First-principles data

We ran ωB97X-D3(BJ) on gaseous ZrCl4(AsH3)⁺ (doublet, cation of: (arsine)tetrachlorozirconium) and found that its Hirshfeld spin population on the arsine ligand is 0.68.